Calculations on interstitial Ir in monoclinic HfO2 (P21/c) (charge +2, spin 1/2, about Ci symmetry, nucleus: Hf with 7 O at 2.04 to 2.23 Å, 7.03 Å from the atom with the most spin, mean of 2 alike) with HSE06 (remark: hardly checked against measurements for such a metal; the isotropic part lacks core polarization) yield an isotropic ¹⁷⁷Hf hyperfine coupling a of 2.06 MHz and an axial ¹⁷⁷Hf hyperfine coupling b (A∥ = a + 2b) of 0.11 MHz.

Calculations on the second intermediate in the aqueous cleavage of the Si-N bond of Si(OSiH3)3-NHSiH3 (a cluster model of silicon oxynitride) by HO2⁻ (keeping its O-O bond) (3 further explicit waters, etchant at 1 mol/L, associative path; at this point: adduct) with ωB97M-V/SMD//B3LYP-D4 yield a Si-N Wiberg bond order (bond to the leaving group) of 0.44, an intrinsic atomic orbital charge on the central Si of 1.81 e and an intrinsic atomic orbital charge on the leaving N of -0.95 e.

Calculations on an O atom (neighbours Ga at 1.93 Å (which has 5 O), Ga at 1.97 Å (4 O), Zn at 2.05 Å (5 O), In at 2.19 Å (5 O)) in low-density a-InGaZnO$_4$ model with ρ = 5.24 g·cm⁻³ (defect-free, quenched sample 1, 1 eV broadening, energy scale calibrated to ZnO's measured peak) with r2SCAN with half a core hole (remark: not checked against measurements; a learned potential made the glass) yield a peak cross-section of the O K-edge absorption (1st of 2 peaks) of 0.91 Mb and a peak cross-section of the O K-edge absorption (2nd of 2 peaks) of 1.93 Mb.

With r²SCAN, we obtain for a Ga atom (bonded to 5 O; to 4 O without the defect; 2.12 Å from the defect) at an O vacancy (charge +2; the missing O was bonded to 1 In and 2 Ga; nearest metals Ga at 1.9 Å, Ga at 2.1 Å, In at 2.4 Å, In at 3.4 Å and In at 3.6 Å) in a-InGaO (In:Ga = 1:1) (remark: such values missed their lab check; a learned potential made the glass) a quadrupole coupling C_Q of ⁷¹Ga of -21.2 MHz and a field-gradient asymmetry η of 0.84.

Calculations on Si_Ta at the (10-11) twin boundary of WC-type TaN (substituting on the most open Ta site, one solute atom per 0.90 nm²) with r²SCAN (remark: not checked against measurements) yield a segregation energy from a substitutional site in bulk TaN (negative if bound) of -1.10 eV.

Calculations on H$_2$(ads) → 2 H(ads) on Mo(321) covered with 1.8 C$_6$H$_6$ nm⁻² (1.67 nm² cell) with rev-vdW-DF2 yield a H-H distance in the transition state (breaking bond) of 1.06 Å, a magnitude of the transition state's imaginary frequency (rigid slab) of 651 cm-1 and a net Bader charge on the adsorbate in the transition state of -0.34 e.

With HSE06 on r2SCAN geometries, we obtain for Pb-substituted Si$_3$Ge (P-4m2, 1.04% of Si atoms replaced, dopant density 3.8×10²⁰ cm⁻³) (ordered alloy, periodic array of neutral dopants, site beside 2 Si and 2 Ge, at the undoped r2SCAN lattice, site symmetry mm2, no spin-orbit coupling) (remark: not checked against measurements; another form is close in energy, and other methods may prefer it) an energy of the conduction valley at 0.33 of the way from Γ to Z relative to the band edge (undoped host) of 0.180 eV and a change on doping in the energy of the conduction valley at 0.33 of the way from Γ to Z relative to the band edge of -0.003 eV.

With LAK on r2SCAN geometries, we obtain for a Ga atom (bonded to 5 O; 2.30 Å from the defect) at an O vacancy holding two H (charge 0; as two H on metals; the missing O was bonded to 1 Ga and 3 Zn; nearest metals Zn at 1.7 Å, Zn at 2.0 Å, Ga at 2.3 Å, Zn at 2.9 Å and Ga at 3.2 Å) in amorphous In-Ga-Zn oxide (In:Ga:Zn = 1:3:2) (remark: such values missed their lab check; a learned potential made the glass) a quadrupole coupling C_Q of ⁷¹Ga of 30.7 MHz.

Calculations on a Zn atom (bonded to 5 O; to 4 O without the defect; 2.75 Å from the defect) at interstitial H (charge -1; as a hydroxyl; nearest metals Zn at 2.6 Å, Zn at 2.6 Å, Zn at 2.6 Å, Ga at 2.7 Å and Zn at 2.7 Å) in amorphous In-Ga-Zn oxide (In:Ga:Zn = 1:3:6) with HSE06 on r2SCAN geometries (remark: such values missed their lab check; a learned potential made the glass; metals trap two of the electrons, and in HSE06 such forms are almost never as stable as charge +1; includes a lasting rearrangement of the glass) yield a quadrupole coupling C_Q of ⁶⁷Zn of 21.6 MHz.

With B3LYP-D4/C-PCM with no outer waters, we obtain for the aqueous [ReO$_3$(C$_2$H$_4$O$_2$)(OH)] complex (distorted trigonal bipyramidal, singlet, ligand bound by 1 carboxyl O, protonated at carboxyl O; ligand, in any protonation state: acetate) a bond length from Re to the ligand's carboxyl O of 2.491 Å, a shortest bond length from Re to oxo of 1.710 Å, a longest bond length from Re to oxo of 1.716 Å and a bond length from Re to hydroxide of 1.880 Å.

With r2SCAN-D4//ωB97X-D3(BJ), we obtain for the gas-phase conversion of Al(CH$_3$)$_2$Cl to Al(CH$_3$)(OOH)Cl via protonolysis by H$_2$O$_2$ with release of CH$_4$ (remark: the same calculation in ωB97M-V missed its lab check on activation energies) an activation enthalpy at 298 K (from separated reactants, singlet path) of -24.9 kJ/mol.

With r2SCAN+rVV10//rev-vdW-DF2, we obtain for the cleavage of CH$_3$CH* into CH$_3$C* and H* on the Al/Cu-terminated (101) surface of θ-phase CuAl$_2$ (remark: not checked against measurements) a reaction energy (each species adsorbed separately) of 0.35 eV.

With ωB97M-V/SMD//B3LYP-D4, we obtain for the aqueous cleavage of the Ge-O bond of Ge(OH)3-OSiH3 (a cluster model of SiGe's oxide) by acid hydrolysis with H3O⁺ (1 further explicit water, etchant at 1 mol/L, associative path) (remark: this method missed its lab check; in ωB97M-V/SMD it lies below a neighboring minimum, so is no barrier from that side; with so few waters the separated reactants lie too high, so the etchant seems too reactive) a Gibbs energy of the first transition state relative to the separated reactants (Ge-O forms and H transfer, 25 °C) of 49.0 kJ/mol and a Gibbs energy of the second transition state relative to the separated reactants (H transfer, 25 °C) of 47.2 kJ/mol.

With r²SCAN, we obtain for one extra Fe atom in cubic NiSi$_2$ (nickel disilicide) (Fm-3m) (having taken the site of one Ni, which it pushed off) a Bader charge of Fe of -0.75 e, a magnetic moment of Fe of 0 μB, a relaxation volume of 1.4 Å³, a shortest Fe-Si distance of 2.30 Å and a shortest Fe-Ni distance of 2.78 Å.

Calculations on the band of the antisymmetric C-H stretch of CH2 bonded to two C (one mode per cell) at the reacting site after the step Si-H* + Ru(EtCp)(dmpd) → Si-Ru(EtCp)* + Hdmpd (dmpd = 2,4-dimethylpentadienyl) on H-terminated Si(100)-(2×1) (one H per dimer atom) (1.2 nm² cell) with PBEsol (remark: not checked against measurements; the product may have lower forms) yield an infrared intensity (per cell, field normal to the surface) of 0.4 km/mol.

Calculations on the complex formed by a Mg-on-Si substitution and a S-on-O substitution in alpha-quartz silica (P3$_2$21) (charge -1, spin 1/2, about C1 symmetry, nucleus: S with 1 Si at 2.08 Å and 1 Mg at 2.53 Å, part of the defect and with the most spin) with HSE06 yield a net spin on the atom (in its Voronoi cell) of 0.778 electrons, a net s spin on the atom (in its PAW sphere) of 0.017 electrons, a net p spin on the atom (in its PAW sphere) of 0.473 electrons and a net d spin on the atom (in its PAW sphere) of 0.003 electrons.